Relaxed structures from a DFT study of the ligand transfer O* + SF4 → O-SF3* + F*, which hands F to a top La atom (originally bonded to 6 O) on bare hexagonal La2O3(0001)

They can include metastable forms and reference structures, such as a clean host or a free molecule. Learned potentials proposed many of the starting structures, and made any amorphous part.

A slab (F4La36O54S), relaxed in r2SCAN+rVV10 with the first 45 atoms held:
95
Lattice="11.7859 0 0 -5.893 10.2069 0 0 0 27.5" pbc="T T F"
O 1.963 1.134 6
O 5.891 1.134 6
O 9.82 1.134 6
O -0.001 4.536 6
O 3.927 4.536 6
O 7.856 4.536 6
O -1.966 7.938 6
O 1.963 7.938 6
O 5.891 7.938 6
La -0.001 2.267 6.603
La 3.928 2.267 6.603
La 7.856 2.267 6.603
La -1.965 5.67 6.603
La 1.963 5.67 6.603
La 5.892 5.67 6.603
La -3.93 9.072 6.603
La -0.001 9.072 6.603
La 3.928 9.072 6.603
O 3.926 0 8.106
O 7.855 0 8.106
O 11.784 0 8.106
O 1.962 3.402 8.106
O 5.891 3.402 8.106
O 9.819 3.402 8.106
O -0.002 6.805 8.106
O 3.926 6.805 8.106
O 7.855 6.805 8.106
La 1.96 1.131 9.585
La 5.888 1.131 9.585
La 9.817 1.131 9.585
La -0.005 4.533 9.585
La 3.924 4.533 9.585
La 7.853 4.533 9.585
La -1.969 7.936 9.585
La 1.96 7.936 9.585
La 5.888 7.936 9.585
O -0.004 2.265 10.241
O 3.924 2.265 10.241
O 7.853 2.265 10.241
O -1.968 5.668 10.241
O 1.96 5.668 10.241
O 5.889 5.668 10.241
O -3.933 9.07 10.241
O -0.004 9.07 10.241
O 3.924 9.07 10.241
O 1.96 1.147 12.017
O 5.892 1.126 12.03
O 9.814 1.125 12.03
O -0.025 4.531 12.025
O 3.944 4.53 12.026
O -1.943 7.931 12.018
O 1.961 7.943 12.012
O 5.862 7.931 12.021
O 7.853 4.533 12.058
La 0.003 2.265 12.681
La 3.917 2.265 12.681
La 7.852 2.251 12.672
La -1.969 5.688 12.685
La 1.959 5.66 12.697
La 5.889 5.686 12.685
La -3.932 9.067 12.688
La 0.004 9.065 12.682
La 3.916 9.065 12.682
O -3.929 6.916 14.084
O 1.954 3.43 14.17
O 5.878 3.37 14.175
O 9.83 3.367 14.178
O 0.091 6.763 14.196
O 3.827 6.754 14.2
O -5.869 10.194 14.157
O -1.996 10.192 14.156
O 1.959 10.172 14.166
La 7.855 4.481 15.599
La 5.887 1.125 15.659
La 9.817 1.124 15.66
La 1.96 1.153 15.683
La -0.136 4.493 15.669
La 4.057 4.501 15.67
La -1.994 7.967 15.68
La 1.958 8.005 15.68
La 5.915 7.969 15.68
O -2.051 5.682 16.109
O 5.976 5.683 16.106
O 3.942 2.26 16.248
O -0.013 9.085 16.22
O 3.933 9.084 16.216
O 7.852 2.241 16.252
O -0.023 2.257 16.255
O -3.933 9.097 16.304
O 1.956 5.576 16.445
S 1.959 5.396 18.136
F 0.166 5.532 18.063
F 3.757 5.553 18.056
F 1.95 7.078 18.161
F 1.957 5.619 19.809

A slab (F4La36O54S), relaxed in r2SCAN+rVV10 with the first 45 atoms held:
95
Lattice="11.7859 0 0 -5.893 10.2069 0 0 0 27.5" pbc="T T F"
O 1.963 1.134 6
O 5.891 1.134 6
O 9.82 1.134 6
O -0.001 4.536 6
O 3.927 4.536 6
O 7.856 4.536 6
O -1.966 7.938 6
O 1.963 7.938 6
O 5.891 7.938 6
La -0.001 2.267 6.603
La 3.928 2.267 6.603
La 7.856 2.267 6.603
La -1.965 5.67 6.603
La 1.963 5.67 6.603
La 5.892 5.67 6.603
La -3.93 9.072 6.603
La -0.001 9.072 6.603
La 3.928 9.072 6.603
O 3.926 0 8.106
O 7.855 0 8.106
O 11.784 0 8.106
O 1.962 3.402 8.106
O 5.891 3.402 8.106
O 9.819 3.402 8.106
O -0.002 6.805 8.106
O 3.926 6.805 8.106
O 7.855 6.805 8.106
La 1.96 1.131 9.585
La 5.888 1.131 9.585
La 9.817 1.131 9.585
La -0.005 4.533 9.585
La 3.924 4.533 9.585
La 7.853 4.533 9.585
La -1.969 7.936 9.585
La 1.96 7.936 9.585
La 5.888 7.936 9.585
O -0.004 2.265 10.241
O 3.924 2.265 10.241
O 7.853 2.265 10.241
O -1.968 5.668 10.241
O 1.96 5.668 10.241
O 5.889 5.668 10.241
O -3.933 9.07 10.241
O -0.004 9.07 10.241
O 3.924 9.07 10.241
O 5.888 1.15 11.999
O 1.994 1.18 11.967
O -0.026 4.543 12.03
O 3.917 4.488 11.969
O -1.945 7.898 12.043
O 9.787 1.11 12.089
O 7.87 4.52 12.093
O 5.84 7.948 12.082
O 1.991 7.964 12.063
La 0.013 2.243 12.687
La 3.937 2.249 12.688
La 7.823 2.24 12.709
La -1.953 5.665 12.658
La 1.978 5.663 12.721
La 5.832 5.652 12.654
La -3.923 9.125 12.676
La -0.009 9.095 12.686
La 3.923 9.076 12.756
O 0.293 0.158 14.093
O -2.016 10.167 14.116
O 7.601 0.014 14.189
O -1.852 3.363 14.218
O 5.805 3.477 14.156
O 3.865 6.419 14.196
O 7.792 6.898 14.161
O 1.896 3.485 14.295
O 0.208 6.787 14.293
O 4.028 9.031 15.427
La 7.85 4.594 15.536
La -0.158 4.428 15.642
La 6.021 7.89 15.59
La -2.023 7.967 15.645
La 1.936 1.141 15.714
La 4.117 4.464 15.666
La 1.878 8.173 15.698
La 9.749 1.156 15.78
La 5.966 1.084 15.869
O 7.844 2.423 16.132
O -2.009 5.689 16.114
O 3.964 2.227 16.285
O 5.976 5.685 16.285
O -0.147 9.029 16.306
O -0.06 2.241 16.402
O -3.946 9.083 16.358
O 1.966 5.6 16.813
F 2.216 10.108 17.121
F 0.172 5.259 18.246
S 1.942 5.248 18.274
F 3.697 5.329 18.325
F 1.896 6.661 18.989

A slab (F4La36O54S), relaxed in r2SCAN+rVV10 with the first 45 atoms held:
95
Lattice="11.7859 0 0 -5.893 10.2069 0 0 0 27.5" pbc="T T F"
O 1.963 1.134 6
O 5.891 1.134 6
O 9.82 1.134 6
O -0.001 4.536 6
O 3.927 4.536 6
O 7.856 4.536 6
O -1.966 7.938 6
O 1.963 7.938 6
O 5.891 7.938 6
La -0.001 2.267 6.603
La 3.928 2.267 6.603
La 7.856 2.267 6.603
La -1.965 5.67 6.603
La 1.963 5.67 6.603
La 5.892 5.67 6.603
La -3.93 9.072 6.603
La -0.001 9.072 6.603
La 3.928 9.072 6.603
O 3.926 0 8.106
O 7.855 0 8.106
O 11.784 0 8.106
O 1.962 3.402 8.106
O 5.891 3.402 8.106
O 9.819 3.402 8.106
O -0.002 6.805 8.106
O 3.926 6.805 8.106
O 7.855 6.805 8.106
La 1.96 1.131 9.585
La 5.888 1.131 9.585
La 9.817 1.131 9.585
La -0.005 4.533 9.585
La 3.924 4.533 9.585
La 7.853 4.533 9.585
La -1.969 7.936 9.585
La 1.96 7.936 9.585
La 5.888 7.936 9.585
O -0.004 2.265 10.241
O 3.924 2.265 10.241
O 7.853 2.265 10.241
O -1.968 5.668 10.241
O 1.96 5.668 10.241
O 5.889 5.668 10.241
O -3.933 9.07 10.241
O -0.004 9.07 10.241
O 3.924 9.07 10.241
O 2.02 1.136 11.968
O 5.846 1.147 11.967
O 3.94 4.525 12
O -0.026 4.572 12.043
O -1.969 7.913 12.027
O 9.805 1.085 12.083
O 7.848 4.555 12.091
O 1.999 7.949 12.06
O 5.854 7.92 12.093
La 0.049 2.246 12.676
La 7.81 2.224 12.654
La 3.919 2.285 12.687
La -1.967 5.684 12.656
La 1.979 5.651 12.685
La 5.852 5.654 12.711
La -3.941 9.096 12.688
La 0.001 9.088 12.719
La 3.926 9.064 12.757
O 0.287 0.176 14.096
O 1.908 3.38 14.119
O 7.495 0.134 14.194
O 5.914 3.28 14.151
O 9.865 3.301 14.163
O 3.805 6.58 14.187
O -3.893 6.921 14.211
O 0.094 6.997 14.297
O -1.923 10.103 14.295
O 3.944 9.181 15.432
La 7.909 4.498 15.535
La 9.841 1.269 15.592
La -0.005 4.472 15.646
La -2.133 7.857 15.645
La 1.954 1.105 15.715
La 5.923 1.33 15.666
La 2.123 7.747 15.7
La 5.875 7.865 15.775
La 3.917 4.623 15.864
O -1.969 5.623 16.121
O 6.018 5.582 16.106
O 3.911 2.317 16.287
O 7.91 2.332 16.286
O 1.852 5.564 16.31
O -0.001 2.249 16.358
O -3.982 9.032 16.401
O -0.059 9.108 16.815
F 3.973 7.066 17.119
F 6.475 0.533 18.326
F -1.248 7.729 18.253
S -0.37 9.263 18.277
F 0.832 8.513 18.987

A slab (F4La36O54S), relaxed in r2SCAN+rVV10 with the first 45 atoms held:
95
Lattice="11.7859 0 0 -5.893 10.2069 0 0 0 27.5" pbc="T T F"
O 1.963 1.134 6
O 5.891 1.134 6
O 9.82 1.134 6
O -0.001 4.536 6
O 3.927 4.536 6
O 7.856 4.536 6
O -1.966 7.938 6
O 1.963 7.938 6
O 5.891 7.938 6
La -0.001 2.267 6.603
La 3.928 2.267 6.603
La 7.856 2.267 6.603
La -1.965 5.67 6.603
La 1.963 5.67 6.603
La 5.892 5.67 6.603
La -3.93 9.072 6.603
La -0.001 9.072 6.603
La 3.928 9.072 6.603
O 3.926 0 8.106
O 7.855 0 8.106
O 11.784 0 8.106
O 1.962 3.402 8.106
O 5.891 3.402 8.106
O 9.819 3.402 8.106
O -0.002 6.805 8.106
O 3.926 6.805 8.106
O 7.855 6.805 8.106
La 1.96 1.131 9.585
La 5.888 1.131 9.585
La 9.817 1.131 9.585
La -0.005 4.533 9.585
La 3.924 4.533 9.585
La 7.853 4.533 9.585
La -1.969 7.936 9.585
La 1.96 7.936 9.585
La 5.888 7.936 9.585
O -0.004 2.265 10.241
O 3.924 2.265 10.241
O 7.853 2.265 10.241
O -1.968 5.668 10.241
O 1.96 5.668 10.241
O 5.889 5.668 10.241
O -3.933 9.07 10.241
O -0.004 9.07 10.241
O 3.924 9.07 10.241
O 1.906 1.168 11.984
O 9.847 1.162 11.978
O 0.007 4.493 11.992
O 7.848 4.546 12.045
O 5.894 7.894 12.035
O 5.902 1.089 12.076
O 3.947 4.566 12.055
O -1.954 7.933 12.099
O 1.92 7.955 12.064
La 3.916 2.25 12.716
La -0.027 2.262 12.699
La 7.877 2.25 12.697
La -1.922 5.63 12.672
La 5.899 5.648 12.661
La 1.939 5.667 12.687
La -3.944 9.126 12.657
La -0.017 9.066 12.749
La 3.93 9.099 12.692
O 3.597 0.153 14.085
O 0.051 6.52 14.125
O 8.188 0.11 14.213
O 5.901 3.309 14.194
O 9.792 3.388 14.153
O 2.055 3.454 14.223
O -3.92 6.849 14.217
O 5.812 10.078 14.226
O 3.837 7.048 14.308
O -0.111 9.051 15.388
La 7.873 4.563 15.631
La -2.072 7.878 15.561
La 6.013 7.884 15.582
La 2.01 1.116 15.721
La 3.896 4.493 15.729
La 0.024 4.558 15.703
La 1.928 7.936 15.676
La 6.007 1.173 15.798
La 9.755 1.194 15.787
O -0.005 2.265 16.179
O 5.874 5.653 16.171
O 7.899 2.422 16.317
O -1.958 5.685 16.283
O -3.904 9.044 16.32
O 3.98 2.252 16.383
O 1.967 5.717 16.372
O 4.126 8.911 16.842
F 1.743 9.968 17.085
F 10.221 0.347 18.4
S 4.019 8.949 18.428
F 5.529 8.372 18.538
F 4.166 9.16 20.131
